DFT results

We ran mBEEF on half-Heusler TiPtGe in No. 216 (+0.8% isotropic strain within the (001) plane) and found that its energy relative to the unstrained cell is 1.394 meV/atom and its mean in-plane stress, positive in tension is 1.745 GPa.
When Sr4GeTeI2 in P2/m (+1.5% uniaxial strain along [100]) is calculated with r2SCAN-L, the energy relative to the unstrained cell is 0.938 meV/atom and the uniaxial stress, positive in tension is 0.593 GPa.
We ran PBEsol on Pb2CdSn2S5 in R-3m (+0.75% biaxial strain in the (0001) plane) and found that its energy relative to the unstrained cell is 0.735 meV/atom and its mean in-plane stress, positive in tension is 0.660 GPa.
When monoclinic SrMg₃SnN₄ in No. 8 (+0.75% isotropic strain within the (001) plane) is calculated with rMS-RPBEl, the energy relative to the unstrained cell is 0.617 meV/atom and the mean in-plane stress, positive in tension is 1.130 GPa.
We ran PBEsol on rhombohedral LiSc₂TaO₆ in No. 146 (+0.75% isotropic strain within the (0001) plane) and found that its energy relative to the unstrained cell is 1.247 meV/atom and its mean in-plane stress, positive in tension is 2.319 GPa.
We ran HSEsol on manganese aluminum boride MAB phase (+1% isotropic strain within the (001) plane) and found that its energy relative to the unstrained cell is 3.405 meV/atom and its mean in-plane stress, positive in tension is 6.186 GPa.
When tetragonal HgPbSe₂ in No. 115 (+3% isotropic strain within the (110) plane) is calculated with mBEEF, the energy relative to the unstrained cell is 4.460 meV/atom and the mean in-plane stress, positive in tension is 0.694 GPa.
We ran PBEsol on monoclinic Tl₃In₂Cl₂Br₃ in No. 8 (+2.4% isotropic strain within the (001) plane) and found that its energy relative to the unstrained cell is 2.647 meV/atom and its mean in-plane stress, positive in tension is 0.528 GPa.